{"formula": "initial complex of CuI with SiCl4 on the gas-phase ligand-exchange pathway to CuCl + SiCl3I", "case": "S = 0", "xc": "ωB97M-V//ωB97X-D3(BJ)", "remark": "not checked against measurements", "enthalpy at 298 K relative to the separated reactants [kJ/mol]": -62.0}
{"formula": "hydroxylated hexagonal La2O3(0001), with 10.0 OH per nm²", "case": "surface O atom (bonded to H and 3 La; donating an H bond to O; 0.1 Å below the adsorbate-free surface's top heavy atom) beside the adsorbed product of the step O-H* + O-Hf(C5H5)(NMe2)2* → (O)2Hf(C5H5)(NMe2)* + HNMe2 (earlier: HfCp(NMe2)3 binds at O-H and loses NMe2 as HNMe2), coverage 0.83 per nm²", "xc": "PBEsol ΔSCF on r²SCAN+rVV10 geometries", "remark": "its lab check passed, but had no case like this; one of several forms of this termination; the surface is metastable, as it has a lower form; the substrate's O line converged slowly; the product may have lower forms; a little less sure, as it converged slowly", "core-level O 1s binding-energy shift (relative to the substrate's own line) [eV]": 1.66}
{"formula": "bare amorphous Al2O3", "case": "C atom (bonded to 3 H and C) of intact adsorbed EtOH, coverage 0.90 per nm²", "xc": "HSE06 ΔSCF on r²SCAN+rVV10 geometries", "remark": "not checked against measurements; one small patch, and a learned potential made the glass; at best metastable, as a reacted form is lower", "core-level C 1s binding-energy shift (relative to C bonded to 3 H and C in gaseous EtOH) [eV]": 0.51}
{"formula": "rutile GeO2", "sg": "P42/mnm", "case": "Si on Ge's site next to a vacancy of Ge, charge -2, spin 1, about C1 symmetry, nucleus: O with 2 Ge at 1.77 to 1.78 Å, 2.91 Å from the atom with the most spin", "xc": "DD-PBE0 on HSE06 geometries", "remark": "the sign means little, as η is near 1", "quadrupole coupling eQVzz/h of ¹⁷O [MHz]": -6.87}
{"formula": "AlN(0001) with a 3:4 ratio of adsorbed F to top-layer Al", "case": "surface N atom (bonded to Al, and to C of the adsorbate; 0.2 Å below the adsorbate-free surface's top heavy atom) beside reacted CF2 (split into C (on Al and N) and 2 × F (on Al)), coverage 1.00 × 10¹⁴ cm⁻²", "xc": "r²SCAN+rVV10", "remark": "the slab has an unscreened polarization field; other products may be lower", "bond length N-Al [Å]": 1.88, "bond length N-C (to the adsorbate) [Å]": 1.16}
{"formula": "interstitial H near the SiO2/Al0.25Ga0.75N interfaces on both polar faces", "case": "3.6 Å on the a-SiO2 side of interface 1, Al0.25Ga0.75N(0001) metal face, +1 state bonded to 1 O, -1 state bonded to 1 Si", "xc": "HSE06 hybrid DFT", "remark": "one site in one model; its depth differs with its charge", "net spin moment (charge state +1) [μB]": 0.00, "length of the H atom's shortest bond, to O (charge state +1) [Å]": 0.989, "intrinsic atomic orbital (IAO) charge of the H atom (charge state +1) [e]": 0.42}
{"formula": "free-standing (101)-oriented anatase TiO2 film (I41/amd, 6 cation layers thick)", "case": "2 × 1 lateral supercell, no passivation, La_Ti ×2 and V_O ×1 per 39 Å² cell, dopants in the mid-slab layers", "xc": "r²SCAN+rVV10", "remark": "not checked against measurements", "mean effective coordination number of La": 6.65, "mean bond length of La [Å]": 2.507, "mean Bader charge of La [e]": 2.24, "shortest distance from La to La [Å]": 3.87, "shortest distance from La to O vacancy [Å]": 2.81, "mean change in the bond vectors far from the dopants [Å]": 0.05}
{"formula": "amorphous oxide of In and Zn in the atomic ratio 1:5", "case": "Zn atom (bonded to 4 O; 2.73 Å from the defect) at interstitial H (charge -1; as a hydroxyl; nearest metals Zn at 2.4 Å, Zn at 2.4 Å, Zn at 2.4 Å, Zn at 2.6 Å and Zn at 2.7 Å)", "xc": "HSE06 on r²SCAN geometries", "remark": "such values missed their lab check; a learned potential made the glass; metals trap two of the electrons, and in HSE06 such forms are almost never as stable as charge +1; includes a lasting rearrangement of the glass", "quadrupole coupling C_Q of ⁶⁷Zn [MHz]": -12.3}
{"formula": "O vacancy near the amorphous Y2O3/amorphous SiO2 interface", "case": "1.3 Å from interface 1 in a-SiO2, coordinated by 2 Si and 1 Y", "xc": "r2SCAN meta-GGA", "remark": "one site in one model; includes a wider rearrangement of the stack; not converged with the cell's size; the same calculation in HSE06 missed its lab check", "effective correlation energy U (charge +1) [eV]": -0.87}
{"formula": "substitutional F on the O site in amorphous In-Zn-O (In:Zn = 5:1)", "xc": "r2SCAN meta-GGA", "remark": "a learned potential made the glass; not checked against measurements; the sites that gave a value needn't be typical; some of the neutral vacancies are shallow in r2SCAN, and may ionise in a larger cell", "standard deviation over sites of the Fermi level, counted upwards from the conduction band minimum, at which the ion takes two electrons and parts into a neutral O vacancy and a distant ion (charge +1) [eV]": 0.41}
{"formula": "amorphous oxide of Ga and Zn in the atomic ratio 2:1", "case": "O atom (bonded to 3 Ga; to 2 Ga and 1 Zn without the defect; 2.77 Å from the defect) at interstitial H (charge +1; as a hydroxyl; nearest metals Ga at 2.4 Å, Ga at 2.5 Å, Zn at 2.5 Å, Ga at 2.6 Å and Ga at 3.4 Å)", "xc": "LAK on r²SCAN geometries", "remark": "such values missed their lab check; a learned potential made the glass; includes a lasting rearrangement of the glass", "quadrupole coupling C_Q of ¹⁷O [MHz]": 5.47}
{"formula": "single Ca atom on free-standing graphene with a four-atom hole made by removing one C and the three atoms bonded to it, whose 6 rim atoms each carry one H", "case": "relaxed adsorption geometry", "xc": "r²SCAN+rVV10", "shortest Ca-H distance [Å]": 2.39}
{"formula": "the gas-phase dissociative ionization e⁻ + BMe2(dmae) → BMe2⁺ + dmae + 2 e⁻", "case": "dmae: 2-dimethylaminoethoxo", "xc": "CCSD(T)//ωB97X-D3(BJ)", "remark": "not checked against measurements", "thermochemical threshold energy at 0 K [eV]": 12.17}
{"formula": "hydroxylated monoclinic HfO2(-111), with 2.3 terminal OH and 2.3 bridging OH per nm²", "case": "band of the O-H stretch of OH bonded to Hf and Ru (one mode per cell) at the reacting site after the step O-H* + Ru(EtCp)(dmpd) → O-Ru(EtCp)* + Hdmpd (dmpd = 2,4-dimethylpentadienyl), 1.3 nm² cell", "xc": "r²SCAN+rVV10", "remark": "the product may have lower forms", "mean length of the stretching bonds [Å]": 0.959, "Cartesian force constant between the bond's two atoms (along the bond) [eV/Å²]": 50.3}
{"formula": "O interstitial in amorphous In-Zn-O (In:Zn = 2:1)", "case": "per-site values, averaged", "xc": "DD-PBE0 + transition-state theory with r²SCAN prefactors", "remark": "a learned potential made the glass; not checked against measurements; it may sooner change its charge at most sites; a lower hop is often missed", "log10 of the lowest-barrier hop's rate per second (charge -2, the spare oxide ion moves on, at 100 °C)": 0.1, "log10 of the lowest-barrier hop's rate per second (charge -2, the spare oxide ion moves on, at 250 °C)": 3.8, "log10 of the lowest-barrier hop's rate per second (charge -2, the spare oxide ion moves on, at 400 °C)": 5.8}
{"formula": "hydroxylated (101) face of α-cristobalite (SiO2) bearing 4.9 Q³ silanols per nm²", "case": "etch step (*O)3Si(CH3) + H2O(g) → (*O)2Si(CH3)(OH) + *OH (H2O breaking the Si-O back bond), in-plane cell area of 1.63 nm²", "xc": "rev-vdW-DF2//r²SCAN+rVV10", "remark": "r2SCAN+rVV10 missed its lab check on barriers", "activation barrier (from the adsorbed state) [eV]": 1.99}
{"formula": "GaSb (space group F-43m) doped with 2.7×10²⁰ cm⁻³ Be occupying 1.56% of the Ga sublattice", "case": "neutral dopant repeated periodically, cell clamped at the dopant-free r2SCAN+rVV10 lattice, SO coupling ignored", "xc": "r2SCAN meta-GGA", "remark": "not checked against measurements", "number of free holes per dopant": 1}
{"formula": "diamond cubic Si", "case": "C_Si–S_Si complex, lowest formation energy configuration for each q", "xc": "r2SCAN meta-GGA", "relaxation volume (charge +1, Fermi level at the valence band top) [Å³]": -16.5, "relaxation volume (charge +1, Fermi level at the conduction band bottom) [Å³]": -19.3, "slope of the formation energy with tensile biaxial strain in the (001) plane (charge +1, Fermi level at the valence band top) [meV/%]": 126, "slope of the formation energy with tensile strain under uniaxial stress along [110] (charge +1, Fermi level at the valence band top, minimum over orientations) [meV/%]": -10, "slope of the formation energy with tensile strain under uniaxial stress along [110] (charge +1, Fermi level at the valence band top, maximum over orientations) [meV/%]": 128}
{"formula": "monoclinic ZrO2", "sg": "P21/c", "case": "As on O's site, on the O site with 4 Zr neighbours at a mean 2.21 Å, net spin 1 μB at charge +4 and 0 μB at charge +3", "xc": "HSE06 hybrid DFT", "remark": "it has rearranged away from the named sites; one charge is never the lowest (negative U); the host also self-traps holes; such barriers missed their lab check, and real ones can be far lower", "classical capture barrier from the configuration-coordinate curves (hole capture at charge +3) [eV]": 0.21, "Marcus capture barrier (hole capture at charge +3) [eV]": 0.18}
{"formula": "InGaZnO4 (R3m) with B on 11.1% of the In sites (1.4×10²¹ cm⁻³)", "case": "crystal with Ga and Zn in separate layers, periodic array of neutral dopants, at the undoped r2SCAN lattice, site symmetry m, no spin-orbit coupling", "xc": "LAK on r²SCAN geometries", "remark": "not checked against measurements; another form is close in energy, and other methods may prefer it", "shift of the valence band edge on doping (aligned at the host's cores) [eV]": 0.031, "spectral weight kept by the valence band edge [%]": 96, "share of the valence band edge on B [%]": 0.0, "shift of the conduction band edge on doping (aligned at the host's cores) [eV]": -0.039, "spectral weight kept by the conduction band edge [%]": 94, "share of the conduction band edge on B [%]": 0.7}
{"formula": "niobium silicide (NbSi2)", "sg": "P6222, #180", "case": "Ca_Nb", "xc": "optB86b-vdW on r²SCAN geometries", "remark": "not checked against measurements", "solution energy (against bulk Ca and bulk Nb) [eV]": 2.72}
{"formula": "iridium interstitial in amorphous Si2N2O", "case": "in charge state 0, mean value across supercells", "xc": "HSE06 on r²SCAN geometries", "remark": "not checked against measurements; a learned potential made the glass; the guest binds to a flaw of the glass in some cells", "barrier to migrate 10 Å from its lowest site [eV]": 3.59}
{"formula": "interstitial O near the a-SiO2/a-InGaZnO4 interface", "case": "5.1 Å into a-InGaZnO4 from interface 1, q = +2: 1 O neighbours, q = 0: 1 Ga + 1 In + 1 Zn neighbours", "xc": "HSE06 hybrid DFT", "remark": "one site in one model; includes a wider rearrangement of the stack; the defect moves or rebonds away from this site; not converged with the cell's size; its depth differs with its charge; this method missed its lab check", "effective correlation energy U (charge +1) [eV]": -0.45}
{"formula": "a Si dangling bond (backed by one Ge, one O and one Si) near the interface of SiO2 on Si0.5Ge0.5(001) strained to Si", "case": "0.7 Å into the Si0.5Ge0.5 from interface 2, total charge 0, reaction: Si-H + H2O → Si-OH + H2", "xc": "HISS", "remark": "one path at one site in one model; the bonds that change differ from those named; an end point may not be fully relaxed; not checked against measurements", "forward barrier [eV]": 1.76, "reverse barrier [eV]": 1.64, "reaction energy (final less initial state) [eV]": 0.12}